Calculated properties

DD-PBE0 on HSE06 geometries run on 4H-SiC, chromium dopant on a silicon site, 4H polytype, charge 0, spin 1, on the quasi-cubic site of Si, about C3v symmetry, nucleus: C with 3 Si at 1.88 Å and 1 Cr at 1.97 Å, 1.97 Å from the atom with the most spin finished: ¹³C isotropic hyperfine parameter a_iso = -20.5 MHz, dipolar part of the ¹³C hyperfine interaction, (A∥ − A_iso)/2 = -0.76 MHz, spin-up minus spin-down electron count in the atom's Voronoi cell = -0.042 electrons